Ag₂AsTeS₄ in P1 by r²SCAN+rVV10 -> plasma frequency 2.17 eV, √⟨v_F²⟩ 4.35 ×10⁵ m/s, electrical resistivity times electron MFP 46.3 ×10⁻¹⁶ Ω m², min. plasma freq. 0.60 eV, plasma frequency along the direction where it is highest 2.85 eV, resistivity × MFP along the best axis 28.2 ×10⁻¹⁶ Ω m²